Computed values

ZrWSe4 (P21/m) | r²SCAN+rVV10 | density: 7.05 g/cm³ | energy above competing phases: 132 meV/atom | cohesive energy: 5.16 eV/atom | states at Fermi level: 0.24 per eV per atom
TbTiVN4 (P21/c) | DFT (r2SCAN) | density: 5.78 g/cm³ | energy above competing phases: 86 meV/atom
ScNiAg3Bi3 (I4/mmm) | r²SCAN+rVV10 | density: 9.54 g/cm³ | energy above competing phases: 218 meV/atom | cohesive energy: 3.33 eV/atom | states at Fermi level: 0.42 per eV per atom
FeSb3O6 (P21/c) | r²SCAN+U+rVV10 | density: 5.87 g/cm³ | energy above competing phases: 40 meV/atom
MnPd2Zn3 (Pmmm) | DFT (r2SCAN) | density: 9.14 g/cm³ | energy above competing phases: 23 meV/atom | cohesive energy: 3.05 eV/atom | states at Fermi level: 0.37 per eV per atom
Sr3GdAl8O16 (P21) | DFT (r2SCAN) | density: 3.84 g/cm³ | energy above competing phases: 73 meV/atom | cohesive energy: 6.25 eV/atom
ScAsS (Pnma) | DFT (r2SCAN) | density: 4.62 g/cm³ | energy above competing phases: 53 meV/atom | cohesive energy: 4.79 eV/atom | states at Fermi level: 0.01 per eV per atom
Sn2TaO6 (C2) | r²SCAN+rVV10 | density: 7.58 g/cm³ | energy above competing phases: 59 meV/atom | cohesive energy: 5.91 eV/atom
Bi8Te3 (R-3m) | optB86b-vdW | density: 8.86 g/cm³ | energy above competing phases: 10 meV/atom | states at Fermi level: 0.07 per eV per atom
allabogdanite (diiron phosphide) | DFT (r2SCAN) | density: 7.12 g/cm³ | energy above competing phases: 7 meV/atom | cohesive energy: 4.56 eV/atom | states at Fermi level: 0.23 per eV per atom; vs observed: density 6.86 g/cm³ (allabogdanite)
Y4FeAs4O (P21/m) | r²SCAN+rVV10 | density: 5.54 g/cm³ | energy above competing phases: 82 meV/atom | cohesive energy: 5.55 eV/atom | states at Fermi level: 0.15 per eV per atom
MgW2CoP4 (P-6m2) | r²SCAN+rVV10 | density: 8.16 g/cm³ | energy above competing phases: 124 meV/atom | cohesive energy: 5.15 eV/atom | states at Fermi level: 0.31 per eV per atom
Ag2HgMoS4 (I-42m) | DFT (r2SCAN) | density: 5.49 g/cm³ | energy above competing phases: 208 meV/atom | cohesive energy: 3.22 eV/atom | states at Fermi level: 0.21 per eV per atom
Sc2Nb3V2Mn8 (I-4) | DFT (r2SCAN) | density: 6.61 g/cm³ | energy above competing phases: 82 meV/atom | cohesive energy: 4.21 eV/atom | states at Fermi level: 0.84 per eV per atom
Al2VSe4 (P-3m1) | r²SCAN+rVV10 | density: 4.28 g/cm³ | energy above competing phases: 5 meV/atom | cohesive energy: 4.33 eV/atom
IrMo3Te5 (Pmc21) | r²SCAN+rVV10 | density: 8.62 g/cm³ | energy above competing phases: 76 meV/atom | cohesive energy: 4.47 eV/atom | states at Fermi level: 0.12 per eV per atom
Cd3Be2O5 (P42/mnm) | DFT (r2SCAN) | density: 6.53 g/cm³ | energy above competing phases: 96 meV/atom | cohesive energy: 4.35 eV/atom
Sr3NiO5 (Pnnm) | r²SCAN+U | density: 5.38 g/cm³ | energy above competing phases: 25 meV/atom | states at Fermi level: 0.27 per eV per atom
Fe2WO6 (Cmc21) | r²SCAN+U | density: 5.00 g/cm³ | energy above competing phases: 95 meV/atom
SrLaFeWO6 (P21/m) | r²SCAN+U | density: 7.17 g/cm³ | energy above competing phases: 57 meV/atom
CaRuInGe2 (P21/m), no spin | DFT (r2SCAN) | density: 6.41 g/cm³ | cohesive energy: 4.13 eV/atom | states at Fermi level: 0.324 per eV per atom
LaBiRuO5 (P-1), no spin | r²SCAN+rVV10 | density: 8.27 g/cm³ | cohesive energy: 5.53 eV/atom | states at Fermi level: 0.304 per eV per atom
MgCoC (Pnma) | DFT (r2SCAN) | density: 4.74 g/cm³ | energy above competing phases: 91 meV/atom | cohesive energy: 4.59 eV/atom | states at Fermi level: 0.11 per eV per atom
VBN2 (R3m) | DFT (r2SCAN) | density: 5.05 g/cm³ | energy above competing phases: 431 meV/atom | cohesive energy: 6.05 eV/atom